Simulation summary

According to r2SCAN meta-GGA, recoil-free γ-ray resonance absorption by antimony-121 in Cs4AuSb (C2/c, monoclinic) has an isomer shift against InSb (Sb) of 0.53 mm/s, a quadrupole coupling (Sb) of -2.74 mm/s, a field gradient Vzz (Sb) of 6.26 ×10²¹ V/m² and a field gradient's asymmetry (Sb) of 0.52. According to r2SCAN meta-GGA, V2Ru3Ge (Cmmm, orthorhombic) has a mean Bader basin volume (V) of 9.2 Å³, a mean Bader basin volume (Ru) of 16.6 Å³ and a mean Bader basin volume (Ge) of 12.3 Å³. According to r2SCAN meta-GGA, Zr6NbIn5 (Cmmm, orthorhombic) has an electrons per atom (filled shells, Zr 4d) of 3.1, a band centre from the Fermi level (filled shells, Zr 4d) of -1.55 eV, an electrons per atom (filled shells, Nb 4d) of 4.3, a band centre from the Fermi level (filled shells, Nb 4d) of -1.33 eV, an electrons per atom (filled shells, In 5s) of 1.1 and a band centre from the Fermi level (filled shells, In 5s) of -6.13 eV. At the r2SCAN+U level, SrZnFe(PO4)2 (P-1, triclinic) shows a largest spin moment within a sphere of 3.42 μB. At the r2SCAN+rVV10 shifted to the HSE06 gap level, K2PmSmS4 (P2/m, monoclinic) shows a refractive index at long wavelengths of 2.17, an electronic permittivity of 4.73, a refractive index at 589 nm of 2.28, a birefringence at long wavelengths of 0.116, a birefringence at 589 nm of 0.148 and a Abbe number of 14. According to r2SCAN meta-GGA, Sr3Ni4Cu4 (I-43m) (remark: metallic, and in good metals electrons carry most of the heat) has a bulk over shear modulus of 2.16, a longitudinal sound speed of 4.43 km/s, a transverse sound speed of 2.37 km/s, a mean sound speed of 2.65 km/s, a Debye temperature of 299 K and a minimum lattice thermal conductivity of 0.73 W/(m K). According to r2SCAN meta-GGA, Gd2ReO5 (P4/n, tetragonal) has an electrons per atom (filled shells, Gd 5d) of 1.1, a band centre from the valence band top (filled shells, Gd 5d) of -3.90 eV, an electrons per atom (filled shells, Gd 4f) of 7.1, a band centre from the valence band top (filled shells, Gd 4f) of -3.55 eV, an electrons per atom (filled shells, Re 5d) of 4.6 and a band centre from the valence band top (filled shells, Re 5d) of -4.59 eV. At the r2SCAN+rVV10 level, Y8C3S (R-3m, rhombohedral) shows an energy of formation of -0.69 eV/atom. At the r2SCAN meta-GGA level, Bi2CdZrO6 (R3, rhombohedral) shows an electron mass (in the ab plane) of 1.0 m_e and an electron mass (along c) of 0.65 m_e. At the r2SCAN meta-GGA level, FrKAu2 (Amm2, orthorhombic) shows a hole mass (along c) of 0.32 m_e, a hole mass (along b) of 0.59 m_e and a hole mass (along a) of 0.78 m_e. According to r2SCAN+rVV10, La2SbS (R-3m) has an interband ε2 (0.5 eV) of 23, an interband ε2 (0.75 eV) of 9.3, an interband ε2 (1 eV) of 4.1, an interband ε2 (1.25 eV) of 2.3, an interband ε2 (1.5 eV) of 3.2 and an interband ε2 (2 eV) of 5.1. At the r2SCAN shifted to the HSE06 gap level, SrAlB3O7 (Cmme) shows an onset of direct absorption at 1 per μm of 7.75 eV, a calculated onset above band gap of 0.31 eV, an onset of direct absorption at 10 per μm of 9.81 eV, a direct absorption at 589 nm of 0.00 per μm and an efficiency of an ideal solar cell 0.5 μm thick by direct absorption of 0.0 %. According to r2SCAN+rVV10, CsRbCuP (P2_1/m, monoclinic) has a nearest neighbours (Cu–P) of 2.22 Å, a nearest neighbours (Rb–P) of 3.47 Å and a nearest neighbours (Cs–Cu) of 3.52 Å. At the HSE06 hybrid DFT level, FrK4F5 (C2/m, monoclinic) shows a calculated band gap of 7.41 eV. According to r2SCAN+U, Na4FeO3 (Cc, monoclinic) has a bulk modulus of 51 GPa. According to HSE06 hybrid DFT, Tl3Nd2TbTe6 (C2/m, monoclinic) (remark: 4f levels left out) has a calculated band gap of 0.93 eV. According to r2SCAN meta-GGA, SrPtZn6 (P4/mmm) has an interband ε2 (3 eV) of 7.7 and an interband ε2 (5 eV) of 4.0. At the r2SCAN shifted to the HSE06 gap with spin–orbit coupling level, Na2USe4 (Cmmm, orthorhombic) shows a calculated onset above band gap of 0.41 eV, an onset of direct absorption at 10 per μm of 2.02 eV, a direct absorption at 589 nm of 15 per μm and an efficiency of an ideal solar cell 0.5 μm thick by direct absorption of 19.9 %. According to r2SCAN+rVV10, CdSn2S3 (Imm2, orthorhombic) has an electron mass within layers of 0.52 m_e, an electron density of states mass of 0.33 m_e, an effective density of conduction states at 300 K of 4.9e+18 per cm³, a distance to the next conduction band of 2.35 eV, a hole mass of 0.60 m_e and a hole mass within layers of 0.45 m_e. According to r2SCAN meta-GGA, Ti4FeRu3 (Pmmm, orthorhombic) has an electrons per atom (filled shells, Ti 3d) of 2.8, a band centre from the Fermi level (filled shells, Ti 3d) of -2.57 eV, an electrons per atom (filled shells, Fe 3d) of 6.9, a band centre from the Fermi level (filled shells, Fe 3d) of -1.87 eV, an electrons per atom (filled shells, Ru 4d) of 7.4 and a band centre from the Fermi level (filled shells, Ru 4d) of -3.02 eV. At the r2SCAN shifted to the HSE06 gap with spin–orbit coupling level, Bi4MgS7 (Cm, monoclinic) shows a refractive index at long wavelengths of 3.51, an electronic permittivity of 12.3, a refractive index at 589 nm of 4.15, a birefringence at long wavelengths of 0.488, a birefringence at 589 nm of 0.404 and an onset of direct absorption at 1 per μm of 1.05 eV. According to r2SCAN meta-GGA, copper selenophosphate (P-43m, cubic) has a reflectance (450 nm) of 34 %, a reflectance (550 nm) of 35 %, a reflectance (633 nm) of 34 % and a reflectance (650 nm) of 34 %. According to r2SCAN+U, KMn3AlO8 (Cm) has a calculated least direct gap of 2.19 eV. At the r2SCAN meta-GGA level, Y4InGa12 (Im-3m, cubic) shows an interband ε2 (0.5 eV) of 124, an interband ε2 (0.75 eV) of 63, an interband ε2 (1 eV) of 50, an interband ε2 (1.25 eV) of 49, an interband ε2 (1.5 eV) of 42 and an interband ε2 (2 eV) of 35. At the r2SCAN+rVV10 shifted to the HSE06 gap level, Ba4BiSbO (I4mm) shows a refractive index at 589 nm (across c) of 3.36 and a refractive index at 589 nm (along c) of 3.84. According to r2SCAN meta-GGA, Ca2PdAs2 (C2/m, monoclinic) has a bulk modulus of 62 GPa. At the HSE06 hybrid DFT level, beta-Er(BH4)3 (remark: 4f levels left out) shows a calculated band gap of 5.97 eV. According to r2SCAN meta-GGA, V3PN (Cmcm, orthorhombic) has an interband ε2 (0.5 eV) of 101, an interband ε2 (0.75 eV) of 75, an interband ε2 (1 eV) of 61, an interband ε2 (1.25 eV) of 35, an interband ε2 (1.5 eV) of 33 and an interband ε2 (2 eV) of 25. According to r2SCAN meta-GGA, Rh2Be7 (Cmcm, orthorhombic) has a permittivity at 633 nm (ε1) of -3.9 and a permittivity at 633 nm (ε2) of 21. According to r2SCAN meta-GGA, BaSr2LaRh (P4/mmm, tetragonal) has a resistivity times mean free path along worst axis of 37.9 ×10⁻¹⁶ Ω m² and a spin polarisation of current of -41 %. According to r2SCAN+rVV10, BiSbI6 (C2, monoclinic) has an electron mass (at 9° from a) of 0.60 m_e, an electron mass (along b) of 0.82 m_e and an electron mass (at 9° from the normal to the ab plane) of 1.0 m_e. At the r2SCAN meta-GGA level, Ba3TiIr2O9 (P63/mmc) shows a volume of 13.4 Å³/atom.